First-principles data

- HfCl4 on α-cristobalite SiO2 (101) with 4.9 F per square nanometre, intact molecule, surface coverage 0.61 nm^-2: RPA+rSE@PBEsol//r2SCAN+rVV10 (remark: not checked against measurements) adsorbate binding energy Eb (more negative = stronger binding) -0.42 eV
- cyclo[C(CH2CH3)CH2CH2CH2CH] adsorbate on the Si-terminated (111) surface of CoSi2: r2SCAN+rVV10//rev-vdW-DF2 (remark: the same calculation in rev-vdW-DF2 missed its lab check) adsorption energy ΔE_ads (exothermic negative) -0.76 eV, formation energy referenced to gas-phase CH4 and H2 5.90 eV
- HCOOH adsorbed on bare TiN(100), coverage 0.86 per nm², intact: rev-vdW-DF2 (remark: the same calculation in r2SCAN+rVV10 missed its lab check; the program warned about an electronic state; at best metastable, as a reacted form is lower in r2SCAN+rVV10) adsorbate binding energy Eb (more negative = stronger binding) -1.01 eV
- SiMe4 adsorbed on a free monolayer of h-BN, intact molecule, surface coverage 0.74 nm^-2: RPBE-D3//r2SCAN+rVV10 (remark: not checked against measurements) adsorbate binding energy Eb (more negative = stronger binding) -0.35 eV
- N2O adsorbed on Si(100)-(2×1), with one NH2 and one H on each dimer, and every NH2 on the same side of the row, coverage 0.85 per nm², intact: RPBE-D3//r2SCAN+rVV10 (remark: not checked against measurements; at best metastable, as a reacted form is lower in r2SCAN+rVV10) adsorbate binding energy Eb (more negative = stronger binding) -0.20 eV
- SiMe3(OEt) adsorbed on 4H-SiC(0001), with one OH on each top Si atom, intact molecule, surface coverage 1.02 nm^-2: ωB97M-V//r2SCAN+rVV10 (remark: not checked against measurements; an idealized termination) adsorbate binding energy Eb (more negative = stronger binding) -0.64 eV
- WCl6 adsorbed on bare Ir(111), coverage 0.98 per nm², intact: r2SCAN+rVV10 (remark: this method missed its lab check; at best metastable, as a reacted form is lower in r2SCAN+rVV10) adsorbate binding energy Eb (more negative = stronger binding) -3.13 eV
- CF3CHO adsorbed on the Rh(211) surface: rev-vdW-DF2 (remark: this method missed its lab check) adsorption energy ΔE_ads (exothermic negative) -1.56 eV, formation energy (gas-phase reference states: H2O, CH4, HF, H2) 3.23 eV